Computed values

r2SCAN with HSE06's shift gives amorphous Sb42In18Te40 (remark: a learned potential made the glass; this method failed a lab check: Tauc gap, between like materials) a computed optical gap E_opt from Tauc extrapolation of 0.306 eV.